Computed values

r2SCAN predicts that a Si vacancy with added 3 H near the interface of pseudomorphic Si0.5Ge0.5 on Si(001) (Si side of interface 1, d = 3.4 Å) (remark: one site in one model; the same calculation in HSE06 missed its lab check) has a thermodynamic charge-state transition energy (0/-1) from the valence band top of Si$_{0.5}$Ge$_{0.5}$ of 0.24 eV. HSE06 gives a regular Si-Si bond near the interface of SiO2 on Si0.5Ge0.5(001) strained to Si (1.5 Å into the Si0.5Ge0.5 from interface 1, at a site bonded to 1 Ge + 1 O + 2 Si) (remark: one site in one model; one charge is only metastable; this method missed its lab check) a thermodynamic charge-state transition energy (+2/0) from the valence band top of Si$_{0.5}$Ge$_{0.5}$ of -1.08 eV, a thermodynamic transition level (+2/0), energy below the conduction band edge of Si$_{0.5}$Ge$_{0.5}$ of 1.82 eV, a +2/0 trap level above the valence band edge of amorphous SiO$_2$ of 2.91 eV, a trap level (+2/0) below E$_C$ of a-SiO$_2$ of 4.56 eV, a thermodynamic charge-state transition energy (0/-1) from the valence band top of Si$_{0.5}$Ge$_{0.5}$ of 0.86 eV and a thermodynamic transition level (0/-1), energy below the conduction band edge of Si$_{0.5}$Ge$_{0.5}$ of -0.13 eV.